cubic Fe3Zn (Pm-3m, cubic) by DFT (PBEsol) → density of states within about 0.2 eV of the Fermi level 0.926 states/eV per atom, mean Fermi velocity 2.888 10⁵ m/s, spin polarisation near the Fermi level 12.48 %, shear modulus (Hill average) 57.45 GPa, Young's modulus (Hill average) 151.8 GPa, elastic constant C11 160.1 GPa
orthorhombic Sr2BeAs2 (Cmc21, orthorhombic) by hybrid DFT (HSE06) (remark: doubtful) → calculated smallest direct gap 1.020 eV
hexagonal PtIr2Cu3 (P-6m2, hexagonal) by AM05 → density of states within about 0.2 eV of the Fermi level 1.121 states/eV per atom
monoclinic Tl2AsPF8 (C2, monoclinic) by DFT (LDA) → calculated band gap 3.54 eV